At the HSE06+D3 level, wurtzite-derived beta-copper(I) gallium oxide (spin polarization neglected) shows a formation energy of -1.3 eV per atom.
According to r2SCANh, Y₂Mo₃N₆ (space group #193) has a formation energy of -1.2 eV per atom.
At the r2SCAN meta-GGA level, Pt₇In₁₆ (space group #225) (spin polarization neglected) shows a formation energy of -0.5 eV per atom.
According to r2SCAN+rVV10, Ca8O7(O2) (space group Immm) has a formation energy of -3.0 eV per atom.
According to r2SCAN meta-GGA, Hf₂TaNbC₄ (space group #166) has a formation energy of -0.9 eV per atom.
At the r2SCAN meta-GGA level, LaZr2CN2 (space group P-3m1) shows a formation energy of -1.5 eV per atom.
At the HSE06 hybrid DFT level, calcium metaborate (CaB₂O₄) (space group #82) shows a formation energy of -2.7 eV per atom. Measurements on CaB2O4 (Pbcn) find a formation enthalpy of -2031 kJ/mol, or -3.0071 eV/atom (298 K).
According to HSE06 hybrid DFT, ilmenite CdTiO3 (space group R-3) has a formation energy of -2.4 eV per atom. In experiments on CdTiO3 (R-3), the formation enthalpy is -1186.6 kJ/mol (hexagonal, 298 K).
According to r2SCAN+U, MgPtV2O8 (space group C2/m) has a formation energy of -2.1 eV per atom.
According to r2SCAN meta-GGA, LiTaWO₆ (space group #146) has a formation energy of -2.7 eV per atom.
At the r2SCAN+rVV10 level, Ba₄AsTe₂Br (space group #166) shows a formation energy of -1.9 eV per atom.
At the r2SCAN meta-GGA level, Fe10Pd17Al3 (space group Cmmm) shows a formation energy of -0.3 eV per atom.